Calculated properties

crystal & symmetry & system & experiment & functional & result \\
\hline
BeZnS₂ & I-42d, no. 122 & - & - & DFT (r2SCAN) & density 3.42 g/cm³; energy above competing phases 13 meV/atom; cohesive energy 3.88 eV/atom \\
Ba4Nb14O23 & Cmmm & - & - & DFT (r2SCAN) & density 6.83 g/cm³; energy above competing phases -2 meV/atom; cohesive energy 6.74 eV/atom; states at Fermi level 0.24 per eV per atom \\
MnNdO₃ & Pnma, no. 62 & - & - & DFT (r2SCAN) & density 6.97 g/cm³; energy above competing phases -57 meV/atom; states at Fermi level 0.10 per eV per atom \\
CuYTe₂ & I-42d, no. 122 & - & - & r2SCAN+rVV10 & density 5.19 g/cm³; energy above competing phases 280 meV/atom; cohesive energy 4.17 eV/atom \\
PdHf₄C₃ & R-3m, no. 166 & - & - & hybrid DFT (HSE06) & density 12.56 g/cm³; energy above competing phases 63 meV/atom \\
Mg₂CaF₆ & C2/m, no. 12 & - & - & DFT (r2SCAN) & density 2.87 g/cm³; energy above competing phases 41 meV/atom; cohesive energy 5.13 eV/atom \\
Ti₈Sc₂₄N₃₃ & Fmm2, no. 42 & spin-unpolarized & - & DFT (r2SCAN) & density 4.53 g/cm³; cohesive energy 6.51 eV/atom; states at Fermi level 0.146 per eV per atom \\
Sn₄TeS₃ & Pmn2₁, no. 31 & - & - & r2SCAN+rVV10 & density 5.16 g/cm³; energy above competing phases 88 meV/atom; cohesive energy 3.54 eV/atom \\
CoCu3 & R-3m & - & - & DFT (r2SCAN) & density 9.15 g/cm³; energy above competing phases 69 meV/atom; cohesive energy 4.03 eV/atom; states at Fermi level 0.46 per eV per atom \\
BeFe₂Si & I4/mmm, no. 139 & - & - & DFT (r2SCAN) & density 6.24 g/cm³; energy above competing phases 72 meV/atom; cohesive energy 4.62 eV/atom; states at Fermi level 0.55 per eV per atom \\
SmI₃O₉ & P2₁/c, no. 14 & - & SmI3O9 (phase not stated): density = 5.58 g/cm³ (calculated X-ray density) & DFT (r2SCAN) & density 5.44 g/cm³; energy above competing phases 6 meV/atom \\
Au₅Pd₃ & Cmmm, no. 65 & - & - & DFT (r2SCAN) & density 16.42 g/cm³; energy above competing phases 10 meV/atom; cohesive energy 3.77 eV/atom; states at Fermi level 0.33 per eV per atom \\